{"formula": "YFe4Pt2", "sg": "#136", "case": "(100) slab", "xc": "r²SCAN", "work function [eV]": 3.37}
{"formula": "α-lanthanum disulfide", "sg": "#14", "case": "(100) slab", "xc": "r2SCAN+rVV10", "ionization potential [eV]": 5.67}
{"formula": "Na2ScHf2As3S2", "sg": "#139", "case": "face: (0 0 1)", "xc": "r2SCAN+rVV10", "mean surface energy of the equilibrium shape [J/m²]": 0.51, "share of the equilibrium shape on its main form of face [%]": 49, "flatness of the equilibrium shape": 2.16, "elongation of the equilibrium shape": 1, "sphericity of the equilibrium shape": 0.78, "formation energy of a 5 nm particle [eV per atom]": -1.257}
{"formula": "YGeTe3", "sg": "#12", "xc": "HSE06", "theoretical least direct gap [eV]": 1.77, "theoretical band gap with spin-orbit coupling [eV]": 1.11}
{"formula": "Ti4GeN3", "sg": "#166", "xc": "a learned potential, on slabs that it relaxed and DFT didn't", "mean surface energy of the equilibrium shape, from slabs that a learned potential relaxed and DFT didn't [J/m²]": 1.66, "share of the equilibrium shape on its main form of face, from slabs that a learned potential relaxed and DFT didn't [%]": 91, "flatness of the equilibrium shape, from slabs that a learned potential relaxed and DFT didn't": 1, "elongation of the equilibrium shape, from slabs that a learned potential relaxed and DFT didn't": 1.08, "sphericity of the equilibrium shape, from slabs that a learned potential relaxed and DFT didn't": 0.83}
{"formula": "TiTa3S6", "sg": "P6322", "xc": "r2SCAN+rVV10", "density [g/cm³]": 7.31, "energy above competing phases [meV/atom]": 73, "cohesive energy [eV/atom]": 6.20, "states at Fermi level [per eV per atom]": 0.15}
{"formula": "Ni9SiTe2", "sg": "#139", "case": "(001) slab, no spin", "xc": "r²SCAN", "surface energy [J/m²]": 0.95}
{"formula": "LaInN2", "sg": "#62", "case": "(111) slab", "xc": "r²SCAN", "surface energy [J/m²]": 1.32}
{"formula": "InGa2O3N", "sg": "#160", "xc": "HSE06", "net magnetic moment [μB per atom]": 0.00}
{"formula": "MgZnBeTe3", "sg": "Cc", "xc": "HSEsol", "net magnetic moment [μB per atom]": 0.00}
{"formula": "Ni20Ga3B6", "sg": "#225", "case": "(111) slab, slab: large", "xc": "r²SCAN", "adsorption energy of H2O by r2SCAN [eV]": -0.70}
{"formula": "MgBAsO5", "sg": "#14", "case": "(001) slab", "xc": "r²SCAN", "surface energy [J/m²]": 0.89}
{"formula": "yttrium hafnate pyrochlore", "case": "(110) slab", "xc": "r²SCAN", "ionization potential [eV]": 5.83}
{"formula": "PbYO2", "sg": "#166", "xc": "r²SCAN", "bulk modulus [GPa]": 104}
{"formula": "Tl8W3O13", "sg": "P2", "xc": "r²SCAN", "formation energy [eV per atom]": -1.61}
{"formula": "AgAl23Sn12Te12", "sg": "P1", "xc": "HSEsol", "theoretical band gap with spin-orbit coupling [eV]": 0.69, "density [g/cm³]": 4.36, "energy above competing phases [meV/atom]": 110}
{"formula": "V8GaC4", "sg": "C2/m", "case": "(40-1) surface", "xc": "r2SCAN+rVV10", "surface energy [J/m²]": 2.94}
{"formula": "SrLa2Y2Al2SiO12", "sg": "#142", "xc": "HSE06", "theoretical band gap [eV]": 5.06}
{"formula": "Y5RhSn4", "sg": "Cmcm", "case": "(010) surface", "xc": "r²SCAN", "work function [eV]": 3.00}
{"formula": "MgNiSi2O6", "sg": "P21/c", "xc": "r2SCAN+U", "formation energy [eV per atom]": -2.76}
{"formula": "CsBa6TiRu4O18", "sg": "#164", "xc": "PBEsol", "formation energy [eV per atom]": -2.12}
{"formula": "PdIn2I8", "sg": "C2/m", "xc": "r2SCAN+rVV10", "density [g/cm³]": 4.92, "energy above competing phases [meV/atom]": 46, "cohesive energy [eV/atom]": 2.42}
{"formula": "AgCd2AlTe4", "sg": "#121", "xc": "r2SCAN+rVV10", "elongation of the equilibrium shape": 1, "flatness of the equilibrium shape": 1, "share of the equilibrium shape on its main form of face [%]": 44, "mean surface energy of the equilibrium shape [J/m²]": 0.42, "formation energy of a 5 nm particle [eV per atom]": -0.347, "sphericity of the equilibrium shape": 0.94}
{"formula": "Cs3WAsSe3", "sg": "#62", "case": "(001) slab", "xc": "r²SCAN", "ionization potential [eV]": 3.60}
{"formula": "Rb2LiVO4", "sg": "#36", "xc": "r²SCAN", "formation energy [eV per atom]": -2.44}
{"formula": "ordered Ga0.125Al0.875Sb", "sg": "#156", "case": "(10-10) slab", "xc": "r²SCAN", "surface energy [J/m²]": 0.54}
{"formula": "Ba2Y2Ni4Ir3H2", "sg": "#12", "xc": "r²SCAN", "formation energy [eV per atom]": -0.35}
{"formula": "MgCdPtO4", "sg": "#1", "xc": "HSEsol", "net magnetic moment [μB per atom]": 0.00}
{"formula": "FeRu2Bi", "sg": "#225", "xc": "r²SCAN", "shear modulus [GPa]": 64, "Young's modulus [GPa]": 172}
{"formula": "Ta4OsAu2", "sg": "#139", "xc": "r²SCAN", "formation energy [eV per atom]": -0.16}
{"formula": "RbHf3B9", "sg": "#191", "xc": "r²SCAN", "volume [Å³ per atom]": 12.1}
{"formula": "AgGa5S8", "sg": "P-4", "xc": "r2SCAN+rVV10", "bulk modulus [GPa]": 52}